First-principles data

| Compound | Space group | Case | Method | Remark | Result |
|---|---|---|---|---|---|
| Sc3Fe2RuSi3 | Amm2 | - | PBEsol | - | average distance from Fe to its 4 nearest neighbors 2.434 Å |
| SbS2 | C2/m | - | rev-vdW-DF2 | - | mean atomic volume 23.4 Å3/atom |
| Ca3Ir2B | C2/c | (100) surface, 4.5 Å film | HSE06 | - | calculated electronic band gap 0.00 eV |
| SnGe7Si4 | Pm | neutral vacancy on the Ge sublattice (site 2 of 7), 24-atom cell, from the pure elements | PBEsol | doubtful: a label or description may not fit the structure that was computed | formation energy 2.19 eV |